Task: estimate the DD-PBE0 on HSE06 geometries result for Ti on Zr's site next to a vacancy of O in monoclinic ZrO2 (space group P21/c) (charge 0, spin 1, on the O site with 3 Zr at a mean 2.09 Å, about C1 symmetry, nucleus: O with 4 Zr at 2.13 to 2.36 Å, 4.38 Å from the atom with the most spin).
Answer: isotropic ¹⁷O hyperfine coupling a -2.62 MHz, axial ¹⁷O hyperfine coupling b (A∥ = a + 2b) -1.69 MHz, quadrupole coupling eQVzz/h of ¹⁷O -0.77 MHz and net spin on the atom (in its Voronoi cell) 0.056 electrons

Task: estimate the DD-PBE0 on HSE06 geometries result for carbon substituting for oxygen complexed with tantalum substituting for hafnium in ordered Hf0.5Zr0.5O2 (space group Pc) (polar orthorhombic phase, Hf and Zr in alternate (001) planes, charge 0, spin 1/2, on the O site with 2 Hf and 1 Zr at a mean 2.11 Å, about C1 symmetry, nucleus: O with 2 Hf at 2.05 to 2.15 Å and 1 Zr at 2.14 Å, 2.72 Å from the atom with the most spin) (remark: this charge is never the stable one).
Answer: isotropic ¹⁷O hyperfine coupling a -16.7 MHz, axial ¹⁷O hyperfine coupling b (A∥ = a + 2b) -6.28 MHz, quadrupole coupling eQVzz/h of ¹⁷O 1.64 MHz and net spin on the atom (in its Voronoi cell) 0.041 electrons

Task: estimate the PBEsol on HSE06 geometries result for Zr on Al's site next to Zr on Al's site in α-Al2O3 (space group R-3c) (charge +1, spin 1/2, about D3 symmetry, nucleus: O with 2 Al at 1.86 Å and 2 Zr at 2.16 Å, 2.16 Å from the atom with the most spin, mean of 3 alike).
Answer: isotropic ¹⁷O hyperfine coupling a -5.28 MHz, axial ¹⁷O hyperfine coupling b (A∥ = a + 2b) -5.06 MHz, quadrupole coupling eQVzz/h of ¹⁷O -2.80 MHz and net spin on the atom (in its Voronoi cell) 0.051 electrons

Q: What does HSE06 hybrid DFT give for tin substituting for hafnium complexed with tungsten substituting for hafnium in baddeleyite-type HfO2 (charge -2, spin 1, about C1 symmetry, nucleus: O with 3 Hf at 2.15 to 2.21 Å and 1 W at 2.16 Å, 2.16 Å from the atom with the most spin)?
A: The isotropic ¹⁷O hyperfine coupling a is -0.89 MHz, the axial ¹⁷O hyperfine coupling b (A∥ = a + 2b) is -2.00 MHz, the quadrupole coupling eQVzz/h of ¹⁷O is -1.60 MHz, the field-gradient asymmetry η is 0.23, the net spin on the atom (in its Voronoi cell) is 0.061 electrons and the net p spin on the atom (in its PAW sphere) is 0.015 electrons.